optB88-vdW//rev-vdW-DF2 run on the reaction Ru(EtCp)(dmpd)(g) + CH3OH(g) → Ru(s) + Hdmpd(g) + EtCpH(g) + HCHO(g), EtCpH: 1-ethylcyclopentadiene, Hdmpd: 2,4-dimethyl-1,3-pentadiene, dmpd: 2,4-dimethylpentadienyl (remark: this method missed its lab check, putting depositions too far uphill) finished: electronic reaction energy = 0.46 eV, reaction free energy with each gas at 1 bar (200 °C) = -0.68 eV, reaction free energy with each gas at 1 bar (300 °C) = -0.89 eV, reaction free energy with each gas at 1 bar (400 °C) = -1.10 eV
r²SCAN run on additional zinc atom in the amorphous MgSiO3 matrix, defect charge +2, ensemble average over cells (remark: not checked against measurements; a learned potential made the glass; a lower path may be missing) finished: barrier to migrate 10 Å from its lowest site = 2.65 eV